First-principles data

r2SCAN ΔSCF on HSE06 geometries run on SiO₂ layer on the (001) surface of silicon, Si atom (bonded to 4 Si at 2.35 to 2.36 Å; 8.8 Å into the Si from the interface) in a stack (remark: atoms' shifts narrowly missed their lab check; one small model of the interface; the frozen core made Si's shifts 12% too large in test molecules) finished: Si 2p BE shift (reference: mean Si⁰ peak position inside the Si layer) = 0.00 eV